Crystal, Space group, Theory, Remark, Result, experiment
ZnNi2Y3, #123, r²SCAN, -, nearest neighbours (Y–Ni) 2.92 Å; nearest neighbours (Y–Zn) 3.06 Å, -
TaVCrRu, P4mm, r²SCAN, -, reflectance (450 nm) 56 %; reflectance (550 nm) 58 %; reflectance (633 nm) 60 %; reflectance (650 nm) 60 %, -
Pt2Nb3Ta3, #155, r²SCAN, -, states at Fermi level with spin-orbit coupling 0.98 per eV per atom; cohesive energy with spin-orbit coupling 6.96 eV/atom, -
MnGe2F6, #15, r2SCAN+U+rVV10, -, electron mass (at 10° from a) 0.60 m_e; electron mass (at 10° from the normal to the ab plane) 1.6 m_e; electron mass (along b) 4.4 m_e, -
GaPtSc4O, #63, r²SCAN, -, states at the Fermi level per eV per atom of its element (Sc 3d) 0.76; states at the Fermi level per eV per atom of its element (Pt 5d) 0.13; states at the Fermi level per eV per atom of its element (Ga 4s) 0.012; states at the Fermi level per eV per atom of its element (Ga 4p) 0.20; states at the Fermi level per eV per atom of its element (O 2p) 0.018, -
Na2S5, Pba2, r²SCAN, -, electron density of states mass 1.0 m_e; effective density of conduction states at 300 K 2.6e+19 per cm³; distance to the next conduction band 0.33 eV; hole mass 2.3 m_e; hole density of states mass 3.6 m_e; effective density of valence states at 300 K 1.7e+20 per cm³, -
Ga2PtNiCo2Mn2, #115, r²SCAN, -, quadrupole coupling size (Ni) 0.916 MHz; highest NQR line (Ni) 0.458 MHz; field gradient Vzz (Ga) 1.23 ×10²¹ V/m²; field gradient's asymmetry (Ga) 0.62; quadrupole coupling size (Ga) 5.10 MHz; highest NQR line (Ga) 2.71 MHz, -
FeAsO, #14, r²SCAN, -, elastic constant (C46) -8.9 GPa, -
SnNb5Ge2, #140, r²SCAN, -, mean interband ε2 from 800 to 2500 nm 37, -
In2Ca5, #166, r²SCAN, "metallic, and in good metals electrons carry most of the heat", bulk over shear modulus 1.47; longitudinal sound speed 4.25 km/s; transverse sound speed 2.54 km/s; mean sound speed 2.81 km/s; Debye temperature 260 K; minimum lattice thermal conductivity 0.50 W/(m K), -
BiZn12, #139, r²SCAN, -, width of hyperbolic range 0.00 eV; mean interband ε2 from 800 to 2500 nm 115, -
Sc7In, Fm-3m, r²SCAN, -, volume 24.2 Å³/atom, -
Al2FeO4, #1, r2SCAN+U shifted to the HSE06 gap, -, refractive index at long wavelengths 1.79; electronic permittivity 3.21; refractive index at 589 nm 1.82; birefringence at long wavelengths 0.008; birefringence at 589 nm 0.009; Abbe number 48, "Al2FeO4 (hercynite, Fd-3m): refractive index = 1.835 (at 589 nm)"
Cr2BaS4, #59, r²SCAN, -, mean Bader basin volume (Ba) 29.1 Å³; mean Bader basin volume (Cr) 9.8 Å³; mean Bader basin volume (S) 27.4 Å³, -
TlAc3O3, C2/m, r2SCAN+rVV10, -, "electrons per atom (filled shells, Tl 6s) 1.3; band centre from the Fermi level (filled shells, Tl 6s) -6.15 eV; electrons per atom (filled shells, Tl 6p) 2.1; band centre from the Fermi level (filled shells, Tl 6p) -0.66 eV; electrons per atom (filled shells, Ac 6d) 1.3; band centre from the Fermi level (filled shells, Ac 6d) -3.79 eV", -
AgSbCl4, #15, r2SCAN+SOC, -, r2SCAN gap with the coupling 2.65 eV, -